First-principles data

When an arsenic substitutional on nitrogen in Ti4BNS2 (No. 164) (1 in 4) is calculated with PBEsol, the unit-cell edge length a is 3.262 Å, the unit-cell parameter c is 11.14 Å, the average of the 6 shortest interatomic distances from the doping site is 2.394 Å and the volume change per atom is 4.623 %. When Sr3In (No. 225) is calculated with PET-MAD-S 1.6 (machine-learned potential), the average volume per atom is 39 Å³ per atom. When GdInO3 (gadolinium indate) (No. 12) is calculated with SevenNet-0 (machine-learned potential), the E_f is -2.5 eV/atom. We ran PBEsol on a nitrogen substitutional on oxygen (site 2 of 2) in Mg2SiO4 (dimagnesium silicate) (No. 164) (12.5% N) and found that its total spin magnetic moment of the cell is 1 Bohr magnetons and its largest atomic spin magnetic moment is 0.491 Bohr magnetons. When the (11-20) surface of CdZnSe2 (P3m1) (6.2 Å film) is calculated with PW91, the electron affinity χ is 3.9 eV. When HfZr2S6 (No. 12) is calculated with PBE+D3(BJ), the shear modulus (VRH average) is 28.56 GPa and the E_Hill is 69.34 GPa. We ran WC on Mg5Au (No. 155) (remark: doubtful) and found that its electronic density of states near the Fermi level (within about 0.4 eV) is 0.345 states/eV per atom. When fcc iridium (No. 225) is calculated with rSCAN, the electronic density of states near the Fermi level (within about 0.4 eV) is 0.913 states/eV per atom.